Computed values

At the DFT (r2SCAN) level, Zr2CoP (space group P2_1/m) shows a mass density of 6.77 g/cm3, a formation energy with respect to competing phases of 12 meV atom⁻¹, a cohesive energy of 5.83 eV/atom and a total density of states (TDOS) at EF of 0.67 per eV per atom.
At the DFT (r2SCAN) level, NiGaV3Se8 (space group R3m) shows a mass density of 5.61 g/cm3, a formation energy with respect to competing phases of 5 meV atom⁻¹ and a cohesive energy of 4.00 eV/atom.
According to r2SCAN+U, Mn2O(PO4) (space group C2/c) has a mass density of 3.97 g/cm3 and a formation energy with respect to competing phases of 20 meV atom⁻¹.
According to DFT (r2SCAN), Na2Mo3S13 (space group Cm) has a mass density of 2.72 g/cm3, a formation energy with respect to competing phases of 97 meV atom⁻¹ and a cohesive energy of 3.82 eV/atom.